{"compound": "SiMeCl3 adsorbed on bare Ir(111)", "system": "coverage 0.98 per nm², reacted: split into SiCH3Cl2 (on Ir) and Cl (on Ir), 1 Si-Cl bond opened", "method": "vdW-DF2", "remark": "the same calculation in r2SCAN+rVV10 missed its lab check; other products may be lower", "reactive adsorption energy from the gas (negative if exothermic) [eV]": -0.91}
{"compound": "bixbyite In2O3", "space_group": "Ia-3", "system": "N on O's site next to Si on In's site, charge +3, C1 symmetry, atom: the defect's N, with 1 O and 1 Si as neighbours", "method": "r2SCAN", "on-site force constant (stiffest axis, with all other atoms held) [eV/Å²]": 35.2, "on-site force constant (middle axis, with all other atoms held) [eV/Å²]": 19.5, "on-site force constant (softest axis, with all other atoms held) [eV/Å²]": 3.68}
{"compound": "grain boundary self-diffusion along the (20-21)[1-210] symmetric tilt boundary in hcp Ru", "method": "r2SCAN", "remark": "this method missed its lab check", "formation energy of the Ru vacancy [eV]": 1.88, "formation energy of the Ru self-interstitial [eV]": 4.63}
{"compound": "OH- and NH-terminated β-Si3N4(0001) (6.0 OH/nm², 6.0 NH/nm²)", "system": "reaction O-H* + Hf(OtBu)4 → O-Hf(OtBu)3* + tBuOH (Hf(OtBu)4 = tetrakis(tert-butoxo)hafnium), 1.50 nm² supercell, gas pressure 10 Pa", "method": "transition-state theory on ωB97M-V//r2SCAN+rVV10", "remark": "not checked against measurements; the slab has a lower form", "log10 of the rate constant of desorption of the gaseous product in s⁻¹ (250 °C)": 12.7}
{"compound": "bare W(110)", "system": "reaction Hf(OtBu)4 → Hf(OtBu)3* + OtBu* (Hf(OtBu)4 = tetrakis(tert-butoxo)hafnium) at a full inhibitor layer of bis(dimethylamino)dimethylsilane (bound by SiMe2(NMe2)2 → SiC4H12N* + C2H6N*; 1.3 per nm²), 1.48 nm² cell, gas at 10 Pa", "method": "transition-state theory on r2SCAN+rVV10", "remark": "not checked against measurements; from a constrained structure, not a true saddle; the final products' energy is unknown; the inhibitors move aside, over an unknown barrier; with estimated vibrations", "log10 of the net rate per site in s⁻¹, ignoring competing reactions (150 °C)": -34.2, "log10 of the net rate per site in s⁻¹, ignoring competing reactions (250 °C)": -29.0, "log10 of the net rate per site in s⁻¹, ignoring competing reactions (350 °C)": -25.5}
{"compound": "amorphous In-Ga-Zn oxide (In:Ga:Zn = 3:1:2)", "system": "O atom (bonded to 2 In and 2 Zn; 2.85 Å from the defect) at interstitial H (charge -1; as H on metal; nearest metals Zn at 1.7 Å, In at 1.9 Å, In at 2.8 Å, Zn at 3.0 Å and Zn at 3.2 Å)", "method": "LAK on r2SCAN geometries", "remark": "such values missed their lab check; a learned potential made the glass; usually not the lowest form at this charge; includes a lasting rearrangement of the glass", "quadrupole coupling C_Q of ¹⁷O [MHz]": 4.09}
{"compound": "NaGe6As6", "space_group": "C2/m, no. 12", "system": "r2SCAN-relaxed structure, b < c < a", "method": "PBEsol", "product ρλ of resistivity and mean free path (constant mean free path, from the conductivity's mean over directions) [×10⁻¹⁶ Ω m²]": 36.0}
{"compound": "amorphous Al2O3 with one added Ge atom", "system": "charge +4, Fermi level at the gap centre, ⟨lowest-energy site⟩ averaged over the simulation cells", "method": "HSE06 on r2SCAN geometries", "remark": "not checked against measurements; a learned potential made the glass", "solution energy (against a free Ge atom) [eV]": -0.99}
{"compound": "model of the native oxide film on cobalt, wurtzite CoO(0001) with bridging OH at a surface density of 5.7 nm⁻²", "system": "MoCl5 adsorbed on a full inhibitor layer of acetic acid (bound by AcOH + OH* → C2H3O2* + H2O; 5.7 per nm²), less one molecule per cell,, 1.40 nm² supercell, gas pressure 10 Pa", "method": "transition-state theory on HSE06-D3(BJ)//r2SCAN+rVV10", "remark": "not checked against measurements; it binds more strongly between the inhibitors; with estimated vibrations", "log10 of the equilibrium fractional coverage by the intact molecule, ignoring reactions (400 °C)": -8.1}
{"compound": "the gas-phase abstraction SiHCl3 + H → SiCl3 + H2", "method": "ωB97X-D3(BJ)", "H-H distance (new bond in the second product) [Å]": 0.76, "H-H Mayer bond order (new bond in the second product)": 1.00}
{"compound": "rutile SnO2", "space_group": "P42/mnm, no. 136", "system": "Sn-site vacancy adjacent to the H interstitial, minimum-energy configuration at every charge state", "method": "HSE06", "remark": "not checked against measurements", "lowest principal value of the elastic dipole (positive if it expands the crystal) (charge -3, Fermi level at the valence band top) [eV]": 6.2, "middle principal value of the elastic dipole (positive if it expands the crystal) (charge -3, Fermi level at the valence band top) [eV]": 11.1, "highest principal value of the elastic dipole (positive if it expands the crystal) (charge -3, Fermi level at the valence band top) [eV]": 12.7}
{"compound": "gaseous InF(dmp)", "system": "name: (3-dimethylaminopropyl)fluoroindium", "method": "ωB97M-V//ωB97X-D3(BJ)", "remark": "not checked against measurements", "adiabatic electron affinity [eV]": 1.47}
{"compound": "a-InGaZnO4 with OH coverage of 6.9 nm⁻²", "system": "surface Zn atom (bonded to 3 O, and to O of the adsorbate; 0.9 Å below the adsorbate-free surface's top heavy atom) beside the adsorbed product of the step O-AlMeCl* + H2O → O-AlCl(OH)* + CH4 (earlier: AlMe2Cl monomer binds at O-H and loses Me as CH4), surface coverage 0.86 nm⁻²", "method": "PBEsol ΔSCF on r2SCAN+rVV10 geometries", "remark": "its lab check passed, but had no case like this; one small patch, and a learned potential made the glass; the surface is metastable, as it has a lower form; its calibration, in a metal, may not carry over; the product may have lower forms", "core-level Zn 2p3/2 binding energy (from the vacuum level of the adsorbate-free surface, calibrated to one measured line) [eV]": 1026.38}
{"compound": "bare Pt(111) versus amorphous Si3N4 with 4.3 NH2 and 4.3 NH per nm²", "system": "initial uptake of MoF6 with no inhibitor, precursor at 10 Pa", "method": "transition-state theory on optB88-vdW//r2SCAN+rVV10 (no better than guessing on published processes)", "remark": "r2SCAN+rVV10 missed its lab check on sticking probabilities; first steps on ideal surfaces, not a film's selectivity; one patch of a glass that a learned potential made; the limits are for a further step that takes 1 s or no time; the slab has a lower form; this approach missed its lab check on selectivity; uptake on Pt(111) may be too high", "lower limit of log10 of the uptake rate on Pt(111) over that on Si3N4 (250 °C)": -18.4, "lower limit of log10 of the uptake rate on Pt(111) over that on Si3N4 (400 °C)": -16.1, "lower limit of log10 of the uptake rate on Pt(111) over that on Si3N4 (550 °C)": -15.8, "upper limit of log10 of the uptake rate on Pt(111) over that on Si3N4 (250 °C)": -7.5, "upper limit of log10 of the uptake rate on Pt(111) over that on Si3N4 (400 °C)": -4.9, "upper limit of log10 of the uptake rate on Pt(111) over that on Si3N4 (550 °C)": -3.4}
{"compound": "electron-attachment-induced fragmentation of vapor-phase CrO2Cl(NH2) into CrO2(NH2)⁻ and neutral Cl", "method": "PBE0-D3(BJ)//ωB97X-D3(BJ)", "remark": "not checked against measurements; the double hybrid and the other functionals disagree", "thermochemical threshold energy at 0 K [eV]": 0.80}
{"compound": "amorphous In-Ga-Zn oxide (In:Ga:Zn = 1:1:4)", "system": "Zn atom (bonded to 4 O at 2.02 to 2.11 Å), defect-free, quenched sample 4", "method": "HSE06 on r2SCAN geometries", "remark": "such values missed their lab check; a learned potential made the glass", "quadrupole coupling C_Q of ⁶⁷Zn [MHz]": 25.0}